Crystal	Symmetry	Functional	Result
Sc2CrBe3	P63/mmc	r2SCAN	E_form 0.00 eV atom⁻¹
orthorhombic rubidium lithium copper chloride Rb₂LiCuCl₆	#58	r2SCAN+rVV10	computed band gap 0.87 eV